First-principles data

| compound | space group | case | theory | remark | result |
|---|---|---|---|---|---|
| ordered CdAlSi0.5Ge0.5O4F | C2 | -1.6% strain applied along the [010] axis | DSH | - | theoretical band gap 6.30 eV |
| AgAlSe2 | Amm2 | - | DFT (r2SCAN) | - | density of states within about 0.4 eV of the Fermi level 0.133 states/eV per atom |
| CuRuTi | Cmcm | - | DFT (PBEsol) | - | density 8.841 g/cm³; mean distance to the nearest neighbour 2.539 Å; lattice constant a 3.117 Å; lattice constant b 12.79 Å; lattice constant c 4.005 Å; mean distance from the Ru site to its 12 nearest neighbours 2.710 Å |
| HfMnO9Sr3Ti | P3m1 | lattice parameters set to Ba3HfTiMnO9 values | PBEsol+DMFT | - | largest lasting moment of a d shell in the paramagnet 2.998 μB; largest instantaneous moment of a d shell 3.200 μB |
| LuFeZn4 | F-43m | - | PET-OMat-S (machine-learned potential) | without LO-TO splitting | highest zone-center phonon frequency 307 cm⁻¹ |
| HInO3Se | P-1 | - | DD-r2SCANH | - | onset of strong absorption (10 per μm) 5.404 eV; reflectance at 589 nm 9.944 %; refractive index at 589 nm 1.921; extinction coefficient at 589 nm 0.000; refractive index at 193 nm 2.419; extinction coefficient at 193 nm 0.498 |
| MoNb3W4 | I4/mmm | pressurized to 2.5 GPa | PET-OMAD-S (machine-learned potential) | - | volume 16.1 Å³ per atom |
| AlInMgO6Sn | R3 | - | DFT (PBEsol) | - | formation energy -2.27 eV per atom |
| plutonium(III) oxysulfide | P-3m1 | - | PBEsol+U+SOC | - | net magnetic moment 1.84 μB per atom |
| TaMnNi5Rh | Pmmm | - | DFT (r2SCAN) | - | net magnetic moment 0.67 μB per atom |
| ClNaO2 | C2/c | - | DFT (r2SCAN) | - | volume 14.5 Å³ per atom |
| AgTl5 | I4/mcm | - | PET-OMat-S (machine-learned potential) | - | elastic constant C44 4.05 GPa; Poisson's ratio (Hill average) 0.433; longitudinal speed of sound in a polycrystal 1.709 km/s; transverse speed of sound in a polycrystal 0.588 km/s; elastic Debye temperature 63.88 K |
| Cl5InMg | Immm | - | DFT (r2SCAN) | - | formation energy -1.51 eV per atom |
| Al3Co2Ni2Pt | Pmm2 | - | MACE-MPA-0 (machine-learned potential) | - | lowest optical phonon at the zone centre (negative if imaginary) -34.59 cm⁻¹ |
| Lu3S4 | C2/m | - | DFT (r2SCAN) | - | formation energy -2.30 eV per atom |
| Cd3SnSSe3 | Cm | - | MACE-MPA-0 (machine-learned potential) | - | formation energy -0.48 eV per atom |
| FeSnPb | Ima2 | spins ferromagnetic | HISS | - | density of states within about 0.4 eV of the Fermi level 0.361 states/eV per atom; spin polarisation near the Fermi level -11.97 %; largest spin moment on one atom 3.086 μB |
| ordered Sc2Te0.75Se2.25 | C2 | biaxially strained by +4.5% in the (010) plane | DFT (PBEsol) | - | volume 26.0 Å³ per atom |
| Li2PdS2 | Cmc21 | - | vdW-DF3-opt1 | doubtful: it includes the strain energy of another functional's geometry | formation energy -1.00 eV per atom |
| Mo2NbO8V | P2/m | - | revTPSS | - | density of states within about 0.4 eV of the Fermi level 0.571 states/eV per atom |
| Fe3Ni4W | I4/mmm | pressurized to 2 GPa | EAM (force field) | - | volume 11.5 Å³ per atom |
| GaHfNi | P-62m | +3% strain applied along the [0001] axis | DFT (PBEsol) | - | density of states within about 0.2 eV of the Fermi level 0.429 states/eV per atom |
| ordered Ba0.8Ca0.2Te | R-3m | - | DFT (PBEsol) | - | theoretical smallest direct gap 1.854 eV |
| Cu2IrAl3 | P4/mmm | - | SevenNet-l3i5 (machine-learned potential) | - | volume 13.5 Å³ per atom |
| Cs2HgS4Sn | C2 | - | DFT (PBEsol) | - | volume 31.5 Å³ per atom |
| Pb3SSe2 | P-3m1 | -0.75% biaxial strain in the (0001) plane | DFT (PBEsol) | - | theoretical band gap 0.00 eV |
| CaCu2MgP2 | P-3m1 | - | MACE-MPA-0 (machine-learned potential) | - | elastic constant C44 27.94 GPa; Poisson's ratio (Hill average) 0.301; longitudinal speed of sound in a polycrystal 5.355 km/s; transverse speed of sound in a polycrystal 2.855 km/s; elastic Debye temperature 370.2 K |
| MgSeSnTe | P63mc | lattice parameters set to CdSnSeTe values | GLLB-SC | - | mean electron effective mass 0.41 electron masses |
| LiAg2F4 | Fd-3m | - | WC | - | density of states within about 0.4 eV of the Fermi level 1.400 states/eV per atom |
| La4GeAsSe2 | Imma | Imma order with 46% unlike pairs | DFT (PBEsol) | - | density of states within about 0.4 eV of the Fermi level 0.330 states/eV per atom; energy relative to the P2/m order 0.009 meV/atom |
| C7H8N4Te | P21 | - | MACE-MPA-0+D3(BJ) (machine-learned potential) | - | volume 11.4 Å³ per atom |
| MoTiV2 | Immm | lattice parameters set to TiV2Cr values | DFT (r2SCAN) | - | transverse speed of sound in a polycrystal 2.926 km/s; elastic Debye temperature 411.7 K |